First-principles data

r2SCAN shifted to the HSE06 gap run on Sr2CuO2I [R-3m] finished: n(E ⊥ c) at 589 nm = 1.97, n_c(589 nm) = 1.92
r2SCAN+rVV10 shifted to the HSE06 gap run on Mg3Sb2 [P-3m1, trigonal] finished: n(E ⊥ c) at 589 nm = 4.15, n_c(589 nm) = 4.86
r2SCAN shifted to the HSE06 gap+SOC run on Bi2Ca3Te6 [R-3m, rhombohedral] finished: n(E ⊥ c) at 589 nm = 4.00, n_c(589 nm) = 4.25
r2SCAN+U shifted to the HSE06 gap run on NaCr2MoF8 [C2/m] finished: refractive index for 589 nm light polarised parallel to the b-axis = 1.54, a-axis refractive index at 589 nm = 1.55, n(589 nm, E ⊥ ab) = 1.57
r2SCAN+U shifted to the HSE06 gap run on F5MoSn [C2/c, monoclinic] finished: refractive index for 589 nm light polarised parallel to the b-axis = 1.75, a-axis refractive index at 589 nm = 1.81, n(589 nm, E ⊥ ab) = 1.83
r2SCAN+rVV10 shifted to the HSE06 gap run on Ce3Cs3Se8Th [R-3m, rhombohedral] finished: n(E ⊥ c) at 589 nm = 2.15, n_c(589 nm) = 2.03
r2SCAN+rVV10 shifted to the HSE06 gap run on MgRb2S4Sn [I-4, tetragonal] finished: n(E ⊥ c) at 589 nm = 2.15, n_c(589 nm) = 2.04
r2SCAN+U shifted to the HSE06 gap run on InTiVF6 [C2/c] finished: principal refractive index at 589 nm (axis nearly normal to the ab plane) = 1.62, refractive index for 589 nm light polarised parallel to the b-axis = 1.65, refractive index at 589 nm in a direction 4° from the a axis = 1.67
r2SCAN+rVV10 shifted to the HSE06 gap run on CaKPSe4 [P2_1/m, monoclinic] finished: n (λ = 589 nm, E at 35° to c) = 2.30, refractive index for 589 nm light polarised parallel to the b-axis = 2.41, refractive index at 589 nm in a direction 17° from the a axis = 2.42
r2SCAN shifted to the HSE06 gap run on CeCuOS [P4/nmm, tetragonal] finished: n(E ⊥ c) at 589 nm = 2.58, n_c(589 nm) = 2.46
r2SCAN shifted to the HSE06 gap+SOC run on β-BiB3O6 [P21/c] finished: n (λ = 589 nm, E at 44° to c) = 1.91, refractive index at 589 nm in a direction 39° from the a axis = 1.96, refractive index for 589 nm light polarised parallel to the b-axis = 1.97 [experiment: BiB3O6 (C2): refractive index 1.784 (single crystal, at 1064 nm, middle principal value, 298 K)]
r2SCAN shifted to the HSE06 gap run on K2O4SrZn2 [C2/m, monoclinic] finished: refractive index at 589 nm in a direction 19° from the a axis = 1.74, refractive index for 589 nm light polarised parallel to the b-axis = 1.78, n (λ = 589 nm, E at 60° to c) = 1.86
r2SCAN shifted to the HSE06 gap run on AlCsF6Pd [Pnma, orthorhombic] finished: a-axis refractive index at 589 nm = 1.58, refractive index for 589 nm light polarised parallel to the b-axis = 1.52, n_c(589 nm) = 1.52
r2SCAN+rVV10 shifted to the HSE06 gap run on CaCuLaSe3 [Pnma, orthorhombic] finished: a-axis refractive index at 589 nm = 3.16, refractive index for 589 nm light polarised parallel to the b-axis = 3.11, n_c(589 nm) = 3.34
r2SCAN+rVV10 shifted to the HSE06 gap run on C14H12N6S2 [P-1] finished: refractive index at 589 nm in a direction 42° from the a axis = 1.75, principal refractive index at 589 nm approximately along b* = 2.02, n (λ = 589 nm, E at 48° to c) = 2.37
r2SCAN+U shifted to the HSE06 gap run on Cr2F11KRa2 [I4/mmm, tetragonal] finished: n(E ⊥ c) at 589 nm = 1.50, n_c(589 nm) = 1.49
r2SCAN+rVV10 shifted to the HSE06 gap run on ordered Na0.5Li0.5BNH5 [P-1, triclinic] finished: n (λ = 589 nm, E at 31° to c) = 1.57, RI at 589 nm (vibration direction 52° from b) = 1.58, refractive index at 589 nm in a direction 38° from the a axis = 1.59
r2SCAN shifted to the HSE06 gap run on InNa4S8Sc3 [R-3m, rhombohedral] finished: n(E ⊥ c) at 589 nm = 2.62, n_c(589 nm) = 2.35
r2SCAN+U shifted to the HSE06 gap run on CrNaO4Zn [I-4, tetragonal] finished: n(E ⊥ c) at 589 nm = 1.91, n_c(589 nm) = 1.86
r2SCAN+rVV10 shifted to the HSE06 gap run on Br3GeIn [Cmcm, orthorhombic] finished: a-axis refractive index at 589 nm = 2.84, refractive index for 589 nm light polarised parallel to the b-axis = 2.73, n_c(589 nm) = 2.99
r2SCAN+rVV10 shifted to the HSE06 gap run on AgCl6RbZn2 [C2/c, monoclinic] finished: n (λ = 589 nm, E at 31° to c) = 1.70, refractive index for 589 nm light polarised parallel to the b-axis = 1.71, refractive index at 589 nm in a direction 38° from the a axis = 1.73
r2SCAN+U shifted to the HSE06 gap run on MgV2O2F6 [P1] finished: principal refractive index at 589 nm (axis nearly normal to the ab plane) = 1.55, RI at 589 nm (vibration direction 12° from b) = 1.80, refractive index at 589 nm in a direction 15° from the a axis = 1.94
r2SCAN+rVV10 shifted to the HSE06 gap run on Au3F8 [P2_1/c, monoclinic] finished: refractive index at 589 nm in a direction 9° from the a axis = 1.71, principal refractive index at 589 nm (axis nearly normal to the ab plane) = 2.02, refractive index for 589 nm light polarised parallel to the b-axis = 2.10
r2SCAN+rVV10 shifted to the HSE06 gap run on C14H12FNO2 [Pc, monoclinic] finished: refractive index for 589 nm light polarised parallel to the b-axis = 1.59, principal refractive index at 589 nm (axis nearly normal to the ab plane) = 1.84, refractive index at 589 nm in a direction 9° from the a axis = 2.35